Simulation summary

Ca2IrSm in Cmcm / GGA-PBEsol / ρ 6.119 g/cm3 / mean nearest-neighbour distance 2.864 Å / unit-cell parameter a 3.998 Å / lattice constant b 12.37 Å / c lattice constant 9.281 Å / ⟨d⟩ from the Sm site to its 2 NNs 2.762 Å
C2Sc3Y3 in C2/m, C2/m order with 61% unlike pairs / r²SCAN+SOC / formation energy -0.34 eV atom⁻¹
C6H4BBrO2 in C2/c, -0.75% biaxial strain in the (001) plane / TASK (remark: doubtful) / reciprocal of the direction-averaged inverse hole effective mass 3.361 m_0
SrSnZr2O6 in R3, at 4 GPa / LAK / reciprocal of the direction-averaged inverse hole effective mass 2.202 m_0
As3Sc2Y in I4/mmm / GGA-PBEsol (remark: without LO-TO splitting) / ω_max(Γ) 240 cm^-1
Hf4Ru3Zn in P4/mmm / r²SCAN / average DOS within approximately ±0.2 eV of the Fermi level 0.224 states/eV per atom / Hill-averaged shear modulus GH 94.79 GPa / E_VRH 242.0 GPa / C11 345.8 GPa / C12 104.6 GPa / C13 113.9 GPa
CoIrNb2Ni8 in P-4m2, +1.6% uniaxial strain along [100], other dimensions held / GGA-PBEsol / mean nearest-neighbour distance 2.442 Å / minimum distance from Nb to its nearest neighbors 2.711 Å / first-shell Nb bond distance (max.) 2.879 Å
Co3Ni5Si4 in P3m1 / r²SCAN / calculated band gap 0.00 eV
C6H8Br4Hg2N2 in P-1, on the lattice of C6H8Cl4Hg2N2 / r²SCAN+D3(BJ) / calculated min. direct gap 2.591 eV
In3Pd4 in R-3, +2.25% uniaxial strain along [1-100], other dimensions held / r²SCAN+D3(BJ)-ATM / average DOS within approximately ±0.4 eV of the Fermi level 0.347 states/eV per atom
Ca2O4Rh in I4/mmm / r²SCAN (remark: doubtful: two programs disagree under PBEsol) / volume per atom 12.6 Å³/atom
NiRu3W2 in Cm, -2.4% biaxial strain in the (100) plane / optPBE-vdW / volume per atom 14.1 Å³/atom
GaSbSeTe2 in R3m / r²SCAN+rVV10 / average DOS within approximately ±0.2 eV of the Fermi level 0.105 states/eV per atom
As2MnMo in Pmn2_1, spins parallel / GGA-PBEsol / unit-cell parameter a 3.320 Å / lattice constant b 5.799 Å / c lattice constant 6.319 Å / ρ 8.209 g/cm3 / mean nearest-neighbour distance 2.452 Å
NdAs2O4Cl in P4/mmm / BEEF-vdW (remark: doubtful: the average over energy may be far from the value at the Fermi level itself, and can even change the other way) / average DOS within approximately ±0.2 eV of the Fermi level 0.603 states/eV per atom
Al2As5B2Ga in R3m / r²SCAN+D3(BJ) / electron effective mass 0.24 m_0